Computed values

With transition-state theory on r²SCAN+rVV10, we obtain for MoO2Br2 adsorbed on clean ruthenium (0001) surface (1.01 nm² periodic slab, gas held at 10 Pa) (remark: the adsorbed molecule has a nearly broken bond) a log10 of the equilibrium fractional coverage by the intact molecule, ignoring reactions (250 °C) of 0.0. Calculations on GeH4 adsorbed on dehydrated amorphous SiO2 with 1.4 free OH groups per nm² and strained, exposed Si atoms (1.45 nm² periodic slab, gas held at 10 Pa) with transition-state theory on HSE06-D3(BJ)//r²SCAN+rVV10 (remark: not checked against measurements; one patch of a glass that a learned potential made; the slab has a lower form) yield a log10 of the equilibrium fractional coverage by the intact molecule, ignoring reactions (250 °C) of -6.8. Calculations on (cyclopentadienyl)tris(dimethylamido)hafnium adsorbed on a full inhibitor layer of ethanethiol (bound by EtSH → C2H5S* + ½ H2; 6.1 per nm²) on clean copper (111) surface (1.48 nm² periodic slab, gas held at 10 Pa) with transition-state theory on r²SCAN+rVV10 (remark: not checked against measurements; with estimated vibrations) yield a log10 of the equilibrium fractional coverage by the intact molecule, ignoring reactions (250 °C) of -11.0. With transition-state theory on rev-vdW-DF2//r²SCAN+rVV10, we obtain for MoO2Cl2 adsorbed on TiN(111) with θ(O) = 1 at the next N sites and θ(H) = 1/3 on top of the O (0.93 nm² periodic slab, gas held at 10 Pa) (remark: not checked against measurements; crowded by its periodic images; the adsorbed molecule is an ion) a log10 of the equilibrium fractional coverage by the intact molecule, ignoring reactions (250 °C) of -3.8. Calculations on Mo(C6H6)2 adsorbed on a full inhibitor layer of acetic acid (bound by AcOH + NH2* → C2H3O2* + NH3; 4.3 per nm²), less one molecule per cell, on a-Si3N4 with an areal density of 4.3 per nm² for NH2 and 4.3 per nm² for NH (1.16 nm² periodic slab, gas held at 10 Pa) with transition-state theory on rev-vdW-DF2//r²SCAN+rVV10 (remark: not checked against measurements; a structure isn't fully relaxed; one patch of a glass that a learned potential made; the slab has a lower form; with estimated vibrations) yield a log10 of the equilibrium fractional coverage by the intact molecule, ignoring reactions (250 °C) of -6.4. Calculations on methanethiol adsorbed on OH-terminated amorphous Al2O3 (7.2 OH nm⁻²) (1.11 nm² periodic slab, gas held at 10 Pa) with transition-state theory on r²SCAN+rVV10 (remark: not checked against measurements; one patch of a glass that a learned potential made; the slab has a lower form) yield a log10 of the equilibrium fractional coverage by the intact molecule, ignoring reactions (250 °C) of -5.6. Calculations on SiH4 adsorbed on amorphous HfO2 with 6.7 OH per nm² (1.19 nm² cell, gas at 10 Pa) with transition-state theory on HSE06-D3(BJ)//r²SCAN+rVV10 (remark: not checked against measurements; one patch of a glass that a learned potential made) yield a log10 of the equilibrium fractional coverage by the intact molecule, ignoring reactions (250 °C) of -5.9. With transition-state theory on r²SCAN+rVV10, we obtain for bis(ethylcyclopentadienyl)ruthenium adsorbed on a full inhibitor layer of (dimethylamino)trimethylsilane (bound by SiMe3(NMe2) → SiC5H14N* + ½ H2; 2.0 per nm²), less one molecule per cell, on clean tungsten (110) surface (1.48 nm² periodic slab, gas held at 10 Pa) (remark: not checked against measurements; with estimated vibrations) a log10 of the equilibrium fractional coverage by the intact molecule, ignoring reactions (250 °C) of 0.0.